Simulation summary

Task: estimate the PET-OMat-S (machine-learned potential) result for HfZr₄Hg in P4/mmm.
Answer: single-crystal elastic constant C44 54.92 GPa, Poisson's ratio (Voigt–Reuss–Hill average) 0.355, polycrystalline longitudinal elastic wave velocity vl 3.759 km/s, transverse wave speed cT in a polycrystalline solid 1.781 km/s and Debye temperature (elastic) 211.0 K

Task: estimate the hybrid DFT (HSE06) result for Fe₄IrNiSi₂ in P4̄m2.
Answer: theoretical bandgap 0.00 eV

Task: estimate the MACE-MPA-0 (machine-learned potential) result for Ca₂LaIn₉ in I4/mmm (67% unlike-species pairs, I4/mmm ordering).
Answer: bulk modulus B0 35 GPa

Task: estimate the TPSS result for MgHf₂B₆ in P6/mmm.
Answer: average DOS within approximately ±0.2 eV of the Fermi level 0.160 states/eV per atom

Q: What does r2SCAN+D3(BJ) give for C₆H₆In₂F₂O₄ in P1̄?
A: The unit cell dimension a is 5.216 Å, the b lattice parameter is 5.253 Å, the lattice parameter c is 8.106 Å, the crystal density is 3.187 g/cc, the mean nearest-neighbour (NN) spacing is 1.228 Å and the shortest center-to-vertex distance in the C coordination polyhedron is 1.084 Å.

Q: What does hybrid DFT (HSE06) give for Au₇Li in I4/mmm?
A: The theoretical bandgap is 0.00 eV.

Q: What does MACE-MPA-0 (machine-learned potential) give for Fe₃Pt₂ in P3̄m1?
A: The single-crystal elastic constant C44 is 20.28 GPa, the Poisson's ratio (Voigt–Reuss–Hill average) is 0.436, the polycrystalline longitudinal elastic wave velocity vl is 4.134 km/s, the transverse wave speed cT in a polycrystalline solid is 1.395 km/s and the Debye temperature (elastic) is 187.8 K.

Q: What does PET-OMat-S (machine-learned potential) give for Ru₂Co₃Si₁₀ in R3̄m (remark: without LO-TO splitting)?
A: The top zone-centre optical mode is 353 1/cm.